DFT results

1. NdRh6Sb4 in P-6m2: r2SCAN meta-GGA (remark: 4f moments left out) magnetic moment per atom 0.00 Bohr magnetons per atom